Calculated properties

orthorhombic ScY2N3 [#71]; r²SCAN; average volume per atom 14 Å³ per atom
cubic Ni3PdSi8 [#221]; r²SCAN; average volume per atom 14 Å³ per atom